WMo2Ge4Si2 (C2/m), (001) surface, 6.2 Å film; DFT-PBE; workfunction: 4.4 eV
hcp Ni, (0001) surface plane, film 4.0 angstroms in thickness; DFT-r2SCAN (remark: doubtful: the cells may be in different spin or electronic states, so their differences needn't come from the stated change); workfunction: 5.0 eV; vs measured: Ni (phase not stated): work function = 5.15 eV (clean surface in vacuum)